| Compound | Case | Functional | Remark | Core-level C 1s binding-energy shift (relative to C bonded to 2 H, N and C in gaseous HNEt2) [eV] |
|---|---|---|---|---|
| α-quartz SiO2(0001) with 9.7 geminal silanols per nm² | C atom (in C4H12N, which has no bond to the surface; bonded to 2 H, N and C; one of 2 alike) of reacted HNEt2 (turned into C4H12N (with H from the slab, with no bond to the surface)), coverage 0.70 per nm² | PBEsol ΔSCF on r2SCAN+rVV10 geometries | not checked against measurements; other products may be lower | 1.12 |